## bimolecular gas-phase insertion step GeH2 + WBr5 → W(GeH2Br)Br4
r²SCAN-D4//ωB97X-D3(BJ) results
remark: the same calculation in ωB97M-V missed its lab check on transition metals' reaction enthalpies; strong spin-orbit coupling is left out; the bond is only partly broken in the product
ΔH$_{rxn}$ at 298 K: -201.6 kJ mol⁻¹

## amorphous Ga-Zn-O with Ga:Zn = 1:5, O atom (bonded to 4 Zn; 3.34 Å from the defect) at an O vacancy holding two H (charge 0; as two H on metals; the missing O was bonded to 1 Ga and 3 Zn; nearest metals Zn at 1.6 Å, Ga at 2.0 Å, Zn at 2.2 Å, Zn at 2.3 Å and Ga at 3.3 Å)
LAK on r²SCAN geometries results
remark: such values missed their lab check; a learned potential made the glass
¹⁷O QCC (C_Q): 1.95 MHz

## LiF (100), ligand transfer F* + SiBr(CH3)3 → Br* + SiF(CH3)3, which hands Br to a top Li atom (originally bonded to 5 F), 1.18 nm² cell
r²SCAN+rVV10 results
Br-Li separation at the saddle point (bond formed in the reaction): 2.49 Å
Si-F separation at the saddle point (bond formed in the reaction): 1.90 Å
Si-Br separation at the saddle point (bond broken in the reaction): 2.57 Å
F-Li separation at the saddle point (bond broken in the reaction): 2.43 Å
lower bound on the imaginary frequency of the transition state: 100 cm⁻¹

## amorphous multicomponent oxide with In, Ga and Zn cations in a mole ratio of 1:4:1, Ga atom (bonded to 4 O; 3.74 Å from the defect) at an O vacancy holding one H (charge -1; as H on metal; the missing O was bonded to 3 Ga and 1 Zn; nearest metals Ga at 1.5 Å, Ga at 1.8 Å, Zn at 2.2 Å, Ga at 2.4 Å and Zn at 3.4 Å)
r2SCAN results
remark: such values missed their lab check; a learned potential made the glass; it may ionize in a larger cell; metals trap two of the electrons, and in HSE06 such forms are almost never as stable as charge +1
⁷¹Ga quadrupole coupling constant (C_Q): -13.0 MHz
η$_{Q}$: 0.40

## amorphous Al2O3 on amorphous InGaZnO4, O atom (bonded to 1 H at 0.96 Å, 1 Zn at 1.96 Å and 2 In at 2.20 to 2.36 Å; bonded to the added H; 3.1 Å into the amorphous InGaZnO4 from the interface) at an O vacancy with added H (charge +3; 2.1 Å into the amorphous InGaZnO4 from the interface) in a stack
PBEsol ΔSCF on HSE06 geometries results
remark: atoms' shifts narrowly missed their lab check; one small model of the interface; includes a wider rearrangement of the stack; an unsure alignment; atoms move off their sites; the passivant doesn't stay bonded at the defect
O 1s CLS vs. the same atom with the defect absent: 2.23 eV
initial-state component of the O 1s CLS vs. the same atom in the defect-free cell: 1.41 eV
core-hole screening contribution to the O 1s shift with respect to the same atom in the absence of the defect: 0.82 eV

## H$_{2}$* + Cl* → HCl* + H* on Ir(111) (7.8 Cl/nm² precoverage), 1.03 nm² cell
r²SCAN+rVV10//rev-vdW-DF2 results
remark: not checked against measurements; the search may have missed a lower arrangement of the layer
reaction energy E$_{rxn}$, non-interacting separate adsorbates: -0.01 eV

## clean (100) facet of the cubic polymorph of TaN (distorted structure), N atom (bonded to 3 H, and to Ta of the surface) of intact adsorbed NH3, coverage 0.65 per nm²
RPBE ΔSCF on r²SCAN+rVV10 geometries results
remark: its lab check passed, but had no case like this; the thin slab distorts; the surface is metastable, as it has a lower form; the slab is probably too thin, so it may be 0.4 eV off
E$_{B}$(N 1s) (E$_{F}$ = 0, calibrated to one experimental line): 400.99 eV
ΔE$_{B}$(N 1s) relative to the substrate line: 2.54 eV

## theta-Al2O3 (C2/m), Si on Al's site next to interstitial H, charge +1, spin 1/2, on the Al site with 4 O at a mean 1.77 Å, about C1 symmetry, nucleus: O with 1 Si at 1.66 Å and 2 Al at 1.91 to 1.96 Å, 2.16 Å from the atom with the most spin
DD-PBE0 on HSE06 geometries results
remark: this charge is never the stable one
Fermi contact hyperfine coupling a$_{iso}$ of ¹⁷O: -54.6 MHz
electron–nuclear dipolar coupling constant T for ¹⁷O (A∥ = A$_{iso}$ + 2T): -9.99 MHz
net unpaired spin inside the atomic Voronoi polyhedron: 0.057 electrons